With HSE06, we obtain for ReTlO4 [I41/amd, no. 141] a calculated smallest valence-to-conduction band separation at the same k-point of 4.29 eV.
Calculations on BeTiP2O8 [C2, no. 5] with r²SCAN yield a density ρ of 2.46 g/cm^3, a decomposition energy (negative if stable) of 57 meV per atom and a cohesive energy (E_coh) of 5.86 eV per atom.
With r2SCAN+U, we obtain for CrFeCoO4 [Imma, no. 74] a maximum local moment m_max of 3.99 Bohr magnetons, a μ_0M_s of 0.31 T and a FM stabilisation energy against the most favourable competing order of -75 meV per magnetic atom. When CrFeCoO4 (spinel, Fd-3m) is measured, the saturation moment per atom is 0.143 μB (4 K).
With HSE06+D3, we obtain for BaSiOTeSe [P212121] a calculated E_gap of 2.94 eV.
With r²SCAN, we obtain for Mo3Be [Pm-3n] an atomic volume of 14.0 Å^3/atom.
Calculations on MgK6Si8 [R-3, no. 148] with r²SCAN yield an atomic volume of 32.1 Å^3/atom.
Calculations on FeNiB [P4/mbm] with r²SCAN yield an atomic volume of 8.9 Å^3/atom.
With r²SCAN, we obtain for BaBr6 [C2/c, no. 15] an atomic volume of 36.3 Å^3/atom.